DFT results

the In₀.₃₇₅Al₀.₁₈₇₅Ga₀.₄₃₇₅N–Ga₀.₁₂₅Al₀.₈₇₅N heterointerface on a (0001) In₀.₀₆₂₅Ga₀.₉₃₇₅N substrate was studied in HSE06 + spin-orbit coupling (remark: this method failed a lab check: barrier for holes), where its valence band offset Ev(In₀.₃₇₅Al₀.₁₈₇₅Ga₀.₄₃₇₅N) − Ev(Al₀.₈₇₅Ga₀.₁₂₅N) equals 0.587 eV.
the GaP₀.₅As₀.₅–MgS heterointerface on a (110) Ge substrate was studied in HSE06 + spin-orbit coupling, where its valence band offset Ev(GaAs₀.₅P₀.₅) − Ev(MgS) equals 2.51 eV, its calculated Eg(GaAs₀.₅P₀.₅) equals 1.64 eV and its calculated Eg(MgS) equals 4.53 eV.
the ZnO–Zn₀.₈₁₂₅Mg₀.₁₈₇₅O heterointerface on a (0001) Cd₀.₂₅Zn₀.₇₅O substrate was studied in HSE06 + spin-orbit coupling (remark: this method failed a lab check: barrier for holes), where its valence band offset Ev(ZnO) − Ev(Mg₀.₁₈₇₅Zn₀.₈₁₂₅O) equals 0.137 eV.
Al0.625Ga0.375N/GaN on GaN(10−10) was studied in HSE06 + spin-orbit coupling (remark: this method failed a lab check: barrier for holes), where its valence band offset Ev(Al₀.₆₂₅Ga₀.₃₇₅N) − Ev(GaN) equals -0.450 eV.
the PbTi₀.₇₅Hf₀.₂₅O₃–SrSnO₃ heterointerface on a (001) BaHf₀.₂₅Ti₀.₇₅O₃ substrate was studied in a dielectric-dependent hybrid + spin-orbit coupling, where its valence band offset Ev(PbHf₀.₂₅Ti₀.₇₅O₃) − Ev(SrSnO₃) equals 1.62 eV, its calculated Eg(PbHf₀.₂₅Ti₀.₇₅O₃) equals 2.48 eV and its calculated Eg(SrSnO₃) equals 4.32 eV.
the CaSnO₃–AgNbO₃ heterointerface on a (001) NdScO₃ substrate was studied in a dielectric-dependent hybrid + spin-orbit coupling, where its valence band offset Ev(CaSnO₃) − Ev(AgNbO₃) equals -1.50 eV, its calculated Eg(CaSnO₃) equals 4.69 eV and its calculated Eg(AgNbO₃) equals 2.22 eV.
the CaSnO₃–AgNbO₃ heterointerface on a (001) BaHf₀.₂₅Ti₀.₇₅O₃ substrate was studied in a dielectric-dependent hybrid + spin-orbit coupling, where its valence band offset Ev(CaSnO₃) − Ev(AgNbO₃) equals -1.50 eV, its calculated Eg(CaSnO₃) equals 4.60 eV and its calculated Eg(AgNbO₃) equals 2.21 eV.
When the interface of Ge with InP is measured, the valence band offset is 0.64 eV (in size, (110) face, amorphous Ge overlayer, photoemission). Within HSE06 + spin-orbit coupling, the InP–Ge heterointerface on a (110) In₀.₇₅Ga₀.₂₅P substrate is found to have a valence band offset Ev(InP) − Ev(Ge) of -0.912 eV, a calculated Eg(InP) of 1.43 eV and a calculated Eg(Ge) of 0.281 eV.
Ge/Al0.25Ga0.75As on GaAs(110) was studied in HSE06 + spin-orbit coupling, where its valence band offset Ev(Ge) − Ev(Al₀.₂₅Ga₀.₇₅As) equals 0.738 eV, its calculated Eg(Ge) equals 0.711 eV and its calculated Eg(Al₀.₂₅Ga₀.₇₅As) equals 1.62 eV.
the β-Ga₁.₇₅Al₀.₂₅O₃–β-Ga₀.₇₅Al₁.₂₅O₃ heterointerface on a (2̄01) β-AlGaO₃ substrate was studied in a dielectric-dependent hybrid + spin-orbit coupling (remark: this method failed a lab check: barrier for holes), where its valence band offset Ev(β-Ga1.75Al0.25O3) − Ev(β-Ga0.75Al1.25O3) equals 0.284 eV.
Within HSE06 + spin-orbit coupling, the Cd₀.₂₅Mg₀.₇₅S₀.₈₁₂₅Se₀.₁₈₇₅–GaSb₀.₃₁₂₅P₀.₆₈₇₅ heterointerface on a (110) Ge substrate is found to have a valence band offset Ev(Cd₀.₂₅Mg₀.₇₅S₀.₈₁₂₅Se₀.₁₈₇₅) − Ev(GaP₀.₆₈₇₅Sb₀.₃₁₂₅) of -2.15 eV and a calculated Eg(Cd₀.₂₅Mg₀.₇₅S₀.₈₁₂₅Se₀.₁₈₇₅) of 3.46 eV.
the ZnTe₀.₈₁₂₅S₀.₁₈₇₅–GaSb₀.₇₅As₀.₂₅ heterointerface on a (110) InAs₀.₄₃₇₅P₀.₅₆₂₅ substrate was studied in HSE06 + spin-orbit coupling, where its valence band offset Ev(ZnS₀.₁₈₇₅Te₀.₈₁₂₅) − Ev(GaAs₀.₂₅Sb₀.₇₅) equals -0.813 eV, its calculated Eg(ZnS₀.₁₈₇₅Te₀.₈₁₂₅) equals 1.85 eV and its calculated Eg(GaAs₀.₂₅Sb₀.₇₅) equals 0.583 eV.
the Ga₀.₈₇₅Al₀.₁₂₅N–GaN heterointerface on a (101̄0) GaN substrate was studied in HSE06 + spin-orbit coupling (remark: this method failed a lab check: barrier for holes), where its valence band offset Ev(Al₀.₁₂₅Ga₀.₈₇₅N) − Ev(GaN) equals -0.0720 eV.
Al0.1875Ga0.8125N/In0.0625Al0.9375N on Al0.1875Ga0.8125N(0001) was studied in HSE06 + spin-orbit coupling (remark: this method failed a lab check: barrier for holes), where its valence band offset Ev(Al₀.₁₈₇₅Ga₀.₈₁₂₅N) − Ev(In₀.₀₆₂₅Al₀.₉₃₇₅N) equals 0.458 eV.
Within a dielectric-dependent hybrid + spin-orbit coupling, AgNbO3/Ba0.5Sr0.5Zr0.25Hf0.75O3 on PrScO3(001) is found to have a valence band offset Ev(AgNbO₃) − Ev(Ba₀.₅Sr₀.₅Zr₀.₂₅Hf₀.₇₅O₃) of 1.15 eV, a calculated Eg(AgNbO₃) of 2.21 eV and a calculated Eg(Ba₀.₅Sr₀.₅Zr₀.₂₅Hf₀.₇₅O₃) of 5.88 eV.
the In₀.₃₇₅Al₀.₆₂₅P₀.₉₃₇₅Sb₀.₀₆₂₅–Zn₀.₆₈₇₅Mg₀.₃₁₂₅S₀.₁₂₅Se₀.₈₇₅ heterointerface on a (110) GaAs substrate was studied in HSE06 + spin-orbit coupling, where its valence band offset Ev(In₀.₃₇₅Al₀.₆₂₅P₀.₉₃₇₅Sb₀.₀₆₂₅) − Ev(Zn₀.₆₈₇₅Mg₀.₃₁₂₅S₀.₁₂₅Se₀.₈₇₅) equals 0.776 eV, its calculated Eg(In₀.₃₇₅Al₀.₆₂₅P₀.₉₃₇₅Sb₀.₀₆₂₅) equals 1.91 eV and its calculated Eg(Zn₀.₆₈₇₅Mg₀.₃₁₂₅S₀.₁₂₅Se₀.₈₇₅) equals 2.68 eV.
Within HSE06 + spin-orbit coupling, ZnSe/AlP on GaAs0.75P0.25(110) is found to have a valence band offset Ev(ZnSe) − Ev(AlP) of -0.0521 eV, a calculated Eg(ZnSe) of 2.34 eV and a calculated Eg(AlP) of 2.10 eV.
Within HSE06 + spin-orbit coupling, the Mg₀.₀₆₂₅Zn₀.₉₃₇₅Se–Al₀.₈₇₅In₀.₁₂₅P heterointerface on a (110) GaAs substrate is found to have a valence band offset Ev(Zn₀.₉₃₇₅Mg₀.₀₆₂₅Se) − Ev(In₀.₁₂₅Al₀.₈₇₅P) of -0.248 eV, a calculated Eg(Zn₀.₉₃₇₅Mg₀.₀₆₂₅Se) of 2.37 eV and a calculated Eg(In₀.₁₂₅Al₀.₈₇₅P) of 2.09 eV.
Within HSE06 + spin-orbit coupling, the Ga₀.₄₃₇₅In₀.₅₆₂₅As–GaSb₀.₆₈₇₅P₀.₃₁₂₅ heterointerface on a (110) InP substrate is found to have a valence band offset Ev(In₀.₅₆₂₅Ga₀.₄₃₇₅As) − Ev(GaP₀.₃₁₂₅Sb₀.₆₈₇₅) of -0.451 eV and a calculated Eg(In₀.₅₆₂₅Ga₀.₄₃₇₅As) of 0.608 eV.
the AlP₀.₅₆₂₅As₀.₄₃₇₅–MgS heterointerface on a (110) GaAs substrate was studied in HSE06 + spin-orbit coupling, where its valence band offset Ev(AlAs₀.₄₃₇₅P₀.₅₆₂₅) − Ev(MgS) equals 2.15 eV, its calculated Eg(AlAs₀.₄₃₇₅P₀.₅₆₂₅) equals 1.99 eV and its calculated Eg(MgS) equals 4.53 eV.
the InAs–Al₀.₅Ga₀.₅As₀.₃₇₅Sb₀.₆₂₅ heterointerface on a (001) InP substrate was studied in HSE06 + spin-orbit coupling, where its valence band offset Ev(InAs) − Ev(Al₀.₅Ga₀.₅As₀.₃₇₅Sb₀.₆₂₅) equals -0.186 eV and its calculated Eg(InAs) equals 0.319 eV.
the β-Ga₂O₃–β-In₀.₂₅Al₀.₇₅GaO₃ heterointerface on a (2̄01) β-Al₀.₂₅Ga₁.₇₅O₃ substrate was studied in a dielectric-dependent hybrid + spin-orbit coupling (remark: this method failed a lab check: barrier for holes), where its valence band offset Ev(β-Ga2O3) − Ev(β-In0.25Al0.75GaO3) equals -0.0661 eV.
In0.1875Ga0.8125N/Al0.875Ga0.125N on Al0.1875Ga0.8125N(10−10) was studied in HSE06 + spin-orbit coupling (remark: this method failed a lab check: barrier for holes), where its valence band offset Ev(In₀.₁₈₇₅Ga₀.₈₁₂₅N) − Ev(Al₀.₈₇₅Ga₀.₁₂₅N) equals 0.869 eV.
Within HSE06 + spin-orbit coupling, the AlP₀.₉₃₇₅As₀.₀₆₂₅–ZnTe₀.₅S₀.₅ heterointerface on a (110) GaAs₀.₇₂P₀.₂₈ substrate is found to have a valence band offset Ev(AlAs₀.₀₆₂₅P₀.₉₃₇₅) − Ev(ZnS₀.₅Te₀.₅) of -0.415 eV, a calculated Eg(AlAs₀.₀₆₂₅P₀.₉₃₇₅) of 2.09 eV and a calculated Eg(ZnS₀.₅Te₀.₅) of 2.21 eV.
Within HSE06 + spin-orbit coupling, the Ge–Al₀.₅Ga₀.₅As₀.₆₈₇₅P₀.₃₁₂₅ heterointerface on a (110) GaAs substrate is found to have a valence band offset Ev(Ge) − Ev(Al₀.₅Ga₀.₅As₀.₆₈₇₅P₀.₃₁₂₅) of 1.03 eV, a calculated Eg(Ge) of 0.711 eV and a calculated Eg(Al₀.₅Ga₀.₅As₀.₆₈₇₅P₀.₃₁₂₅) of 1.97 eV.
LaGaO3/SrTiO3 on SrTiO3(001) was studied in a dielectric-dependent hybrid + spin-orbit coupling, where its valence band offset Ev(LaGaO₃) − Ev(SrTiO₃) equals -0.323 eV, its calculated Eg(LaGaO₃) equals 5.78 eV and its calculated Eg(SrTiO₃) equals 3.45 eV.
the Ga₀.₇₅Al₀.₂₅N–AlN heterointerface on a (0001) AlN substrate was studied in HSE06 + spin-orbit coupling (remark: this method failed a lab check: barrier for holes), where its valence band offset Ev(Al₀.₂₅Ga₀.₇₅N) − Ev(AlN) equals 0.642 eV.
Within HSE06 + spin-orbit coupling, the Ga0.375Al0.625N–Al0.9375In0.0625N heterointerface on a (101̄0) Ga0.375Al0.625N substrate (remark: this method failed a lab check: barrier for holes) is found to have a valence band offset Ev(Al₀.₆₂₅Ga₀.₃₇₅N) − Ev(In₀.₀₆₂₅Al₀.₉₃₇₅N) of 0.131 eV.
the Ga₀.₅₆₂₅In₀.₄₃₇₅P–ZnTe₀.₃₁₂₅Se₀.₆₈₇₅ heterointerface on a (110) GaAs substrate was studied in HSE06 + spin-orbit coupling, where its valence band offset Ev(In₀.₄₃₇₅Ga₀.₅₆₂₅P) − Ev(ZnSe₀.₆₈₇₅Te₀.₃₁₂₅) equals -0.110 eV, its calculated Eg(In₀.₄₃₇₅Ga₀.₅₆₂₅P) equals 1.94 eV and its calculated Eg(ZnSe₀.₆₈₇₅Te₀.₃₁₂₅) equals 1.94 eV.
Within HSE06 + spin-orbit coupling, the In₀.₁₂₅Ga₀.₈₇₅As₀.₆₂₅Sb₀.₃₇₅–Al₀.₅Ga₀.₅As₀.₃₇₅Sb₀.₆₂₅ heterointerface on a (001) InP substrate is found to have a valence band offset Ev(In₀.₁₂₅Ga₀.₈₇₅As₀.₆₂₅Sb₀.₃₇₅) − Ev(Al₀.₅Ga₀.₅As₀.₃₇₅Sb₀.₆₂₅) of 0.0600 eV and a calculated Eg(In₀.₁₂₅Ga₀.₈₇₅As₀.₆₂₅Sb₀.₃₇₅) of 0.596 eV.
the AgSbO₃–NaSbO₃ heterointerface on a (001) SrTiO₃ substrate was studied in a dielectric-dependent hybrid + spin-orbit coupling, where its valence band offset Ev(AgSbO₃) − Ev(NaSbO₃) equals 1.40 eV, its calculated Eg(AgSbO₃) equals 0.999 eV and its calculated Eg(NaSbO₃) equals 3.31 eV.
the AgTaO₃–NaSbO₃ heterointerface on a (001) CaTiO₃ substrate was studied in a dielectric-dependent hybrid + spin-orbit coupling, where its valence band offset Ev(AgTaO₃) − Ev(NaSbO₃) equals 1.87 eV, its calculated Eg(AgTaO₃) equals 2.93 eV and its calculated Eg(NaSbO₃) equals 3.93 eV.